{"compound": "palladium vanadium selenide PdV₂Se₆", "space_group": "C2/m", "method": "optPBE-vdW", "remark": "doubtful: it includes the strain energy of another functional's geometry", "formation enthalpy [eV per atom]": -0.5}
{"compound": "Mo₂RhS₂Se₄", "space_group": "P3m1", "method": "DFT-HSE06", "remark": "doubtful: it includes the strain energy of another functional's geometry", "formation enthalpy [eV per atom]": -0.5}